DFT results

When Sr₂RuSnO₆ (No. 127) is calculated with TPSS (remark: doubtful: it includes the strain energy of another functional's geometry), the formation energy per atom is -2.08 eV per atom.
When Sr₂PbGeO₆ (No. 225) is calculated with SevenNet-l3i5 (machine-learned potential), the shear modulus (VRH average) is 66.97 GPa, the E_Hill is 171.1 GPa, the C11 is 236.3 GPa, the C12 is 74.44 GPa, the C44 is 58.99 GPa and the Poisson's ratio (Voigt–Reuss–Hill average) is 0.278.